Computed values

formula & symmetry & case & method & remark & result \\
\hline
silver sulfite & P2$_{1}$/c, no. 14 & (001) face, 9.4 Å slab & DFT (r2SCAN) & - & surface energy 0.4 J/m² \\
SnSi$_{6}$ & Cm, no. 8 & neutral v$_\text{Sn}$ (site 1 of 2), cell size N$_{atoms}$ = 42 & DFT (PBEsol) & doubtful & net spin moment of the cell 0.191 μB; largest spin moment on one atom 0.012 μB \\
TaNbRu$_{4}$Co$_{2}$ & Pmm2, no. 25 & Zr$_\text{Ta}$, site fraction 1/4 & DFT (r2SCAN) & - & lattice constant a 3.796 Å; lattice constant b 3.821 Å; lattice constant c 7.568 Å; mean distance from the doped site to its 12 nearest neighbours 2.756 Å; change in volume per atom 0.686 % \\
KAgCl$_{3}$ & C2/c, no. 15 & neutral v$_\text{Ag}$, cell size N$_{atoms}$ = 30 & DFT (PBEsol) & doubtful & net spin moment of the cell 1 μB; largest spin moment on one atom 0.132 μB \\